{"compound": "the aqueous cleavage of the Ge-N bond of GeF3-NHGe(OH)3 (a cluster model of the oxidised surface of a nitride of Ge) by H2O2 (keeping its O-O bond)", "system": "3 further explicit waters, etchant at 1 mol/L, associative path", "method": "ωB97M-V/SMD//B3LYP-D4", "remark": "this method missed its lab check", "ΔE(IM3, adduct) relative to separated reactants [kJ/mol]": -109.5, "electronic energy of the fourth transition state relative to the separated reactants (Ge-O forms and H transfer) [kJ/mol]": -91.4, "electronic energy ΔE of the fourth reaction intermediate (adduct) referenced to infinitely separated reactants [kJ/mol]": -121.9, "ΔE_elec(TS5), H transfer, referenced to separated reactants [kJ/mol]": -122.6, "electronic energy ΔE of intermediate 5 (adduct) with respect to the free reactants [kJ/mol]": -129.9, "E_elec(PC) rel. to isolated reactants [kJ/mol]": -122.0}
{"compound": "attack of water on SiF3-OSn(OH)3 (a cluster representing tin silicate) that breaks the Si–O bond in aqueous solution", "system": "+3 explicit H2O, pure H2O, associative", "method": "ωB97M-V/SMD//B3LYP-D4", "remark": "this method missed its lab check; includes the metal's uptake of water; the metal may hold too few waters; forms with a further bridge, which can be much lower, were left out", "ΔE(IM3, adduct) relative to separated reactants [kJ/mol]": -107.8, "E_elec(PC) rel. to isolated reactants [kJ/mol]": -111.2}
{"compound": "Al–As bond oxidation in AlCl2(H2O)-AsH2 (AlAs cluster model) by aqueous H2O2", "system": "stepwise oxidation mechanism, 3 additional explicit waters, etchant concentration 1 mol/L", "method": "ωB97M-V/SMD//B3LYP-D4", "remark": "this method missed its lab check; includes the metal's uptake of water; the metal may hold too few waters", "relative electronic energy of intermediate 3 (bond intact, new non-water group bound to the metal) vs. separated reactants [kJ/mol]": -105.2, "E_elec(PC) rel. to isolated reactants [kJ/mol]": -462.1}
{"compound": "breaking of the Si-O bond in a cluster model of SiO2, SiF3-OSi(OH)3, on reaction with HF2⁻ in the aqueous phase", "system": "6 additional explicit water molecules, 1 M etchant, associative mechanism", "method": "ωB97M-V/SMD//B3LYP-D4", "remark": "this method missed its lab check", "ΔE(IM3, adduct) relative to separated reactants [kJ/mol]": -130.0, "TS4 electronic energy relative to infinitely separated reactants (Si-O bond scission) [kJ/mol]": -94.9, "E_elec(PC) rel. to isolated reactants [kJ/mol]": -121.6}